Simulation summary

DFT (PBE) gives yttrium orthoaluminate (No. 167) a CBM effective mass of 1.07 m0.

HSE06 hybrid DFT gives MgCu2S2 (No. 115) a calculated lowest direct bandgap of 1.406 eV.

HSEsol gives Al4Sb3As (No. 215) a calculated lowest direct bandgap of 1.575 eV.

PET-OMAD-S+D3(BJ) (machine-learned potential) gives W2Mo2Se7Te (No. 6) (remark: without LO-TO splitting) an ω_max(Γ) of 354 cm^-1.

DFT (PBEsol) predicts that zirconium monosilicide (No. 216) (under 12 GPa pressure) has a cell length a of 5.724 angstrom, a density ρ of 4.225 g/cc, a mean nearest-neighbour distance of 2.479 angstrom and a Zr-site bond length averaged over the 4 nearest neighbours of 2.479 angstrom. Experimentally, ZrSi (orthorhombic) at ambient pressure has a density of 5.66 g/cm³.

Tersoff (force field) gives Ge7Si3 (No. 160) (biaxially strained by -1.6% in the (10-10) plane) a volume of 21.3 Å³ per atom.

r2SCAN meta-GGA predicts that cubic perovskite CsCdF3 (Pm-3m) (-2% biaxial strain in the (001) plane) has a volume of 17.6 Å³ per atom.

MACE-MPA-0 (machine-learned potential) predicts that Sn3SiO8 (No. 10) has a ΔH_f of -1.97 eV atom⁻¹.